Calculated properties

formula, case, theory, remark, stable charge across the gap of amorphous In3GaZn2O8 [e]
an O vacancy with added 2 H near the interface of amorphous Al2O3 on amorphous In3GaZn2O8, 6.7 Å into the amorphous In3GaZn2O8 from interface 2, DFT (r2SCAN), one site in one model; shallow levels aren't counted; the passivant doesn't stay bonded at the defect; the defect moves or rebonds away from this site, 4